* a bilayer of WSiGeN4 (N-Ge-N-W-N-Si-N from the bottom) on WSi2N4 in AbBcBbA AcCbCcA stacking, sites lettered from the bottom, anions in capitals, strained to a common lattice: HSE06-D3(BJ) on r2SCAN+rVV10 geometries (remark: not checked against measurements; sensitive to the layer spacing, which this method didn't relax) E − E(AbBcBbA BaAcAaB) 120.29 meV per unit cell